Simulation summary

When rhombohedral MgAg3Al3 (R-3) is calculated with DFT-r2SCAN, the EFG tensor eigenvalue Vzz for Mg is 2.40 ×10²¹ V/m², the asymmetry parameter η of the Mg EFG tensor is 0.00, the abs(CQ) for Mg is 11.6 MHz, the highest Mg NQR frequency is 3.47 MHz, the EFG tensor eigenvalue Vzz for Ag is 5.91 ×10²¹ V/m² and the asymmetry parameter η of the Ag EFG tensor is 0.55. When tetragonal MgTi2In2 (P4/mbm) is calculated with DFT-r2SCAN, the EFG tensor eigenvalue Vzz for Mg is 0.15 ×10²¹ V/m², the asymmetry parameter η of the Mg EFG tensor is 0.00, the abs(CQ) for Mg is 0.713 MHz, the highest Mg NQR frequency is 0.214 MHz, the EFG tensor eigenvalue Vzz for Ti is -4.74 ×10²¹ V/m² and the asymmetry parameter η of the Ti EFG tensor is 0.50.